r2SCAN+rVV10 predicts that an Al atom (bonded to 3 O) of gaseous triisopropoxoaluminium (Al(OiPr)3) (free molecule) has a minimum bond distance r_min(Al–O) of 1.68 Å and a largest bonded Al–O distance of 1.69 Å.
PBEsol (partly with r2SCAN force constants) + T-matrix and Boltzmann transport gives Cu at the B position in c-boron arsenide (charge -2, no free-carrier scattering, 1e20 defects/cm³, 300 K, relaxation-time approximation) (remark: the same calculation in r2SCAN missed its lab check on dopants that give free carriers) a 50% accumulation frequency of the lattice thermal conductivity of 3.2 THz and a Λ_ph at 50% cumulative κ_ph of 200 nm.
PBEsol on HSE06 geometries predicts that the V(O)-C(O) associate in bixbyite In2O3 (No. 206) (charge +1, spin 1/2, about C1 symmetry, nucleus: O with 4 In at 2.15 to 2.30 Å, 2.95 Å from the atom with the most spin) (remark: this charge is never the stable one) has a ¹⁷O hyperfine coupling (A_xx + A_yy + A_zz)/3 of -23.0 MHz, a uniaxial hyperfine constant b of the oxygen-17 nucleus (A∥ = a + 2b) of -9.30 MHz, an oxygen-17 quadrupole coupling constant (QCC) of 2.98 MHz and an integrated spin magnetization in the atom's Voronoi volume of 0.056 electrons.
r2SCAN+rVV10 predicts that one K atom on free-standing monolayer 1H-WS2 with a vacancy of one W and three of its S neighbours (cut from the upper face) (where it lands from above) has a Bader charge of K of 0.88 e, an atomic moment of potassium by Hirshfeld analysis of 0.01 μ_B, a total spin magnetic moment of 1 μ_B, a d_min(K–S) of 3.33 Å and a d_min(K–W) of 3.66 Å.